Calculated properties

a free-standing (101) film of 6 cation layers cut from tetragonal (P42/nmc) ZrO2, indexed on a 3.6 × 3.6 × 5.2 Å cell, bare, doped with 1 Nb for Zr and 1 N for O per 45 Å² cell, dopants in the middle layers by r2SCAN+rVV10 (remark: not checked against measurements) -> mean effective coordination number of Nb 4.3, mean bond length of Nb 1.955 Å, mean Bader charge of Nb 2.71 e, mean number of cations bound to N 4, mean bond length of N 2.180 Å, mean Bader charge of N -1.54 e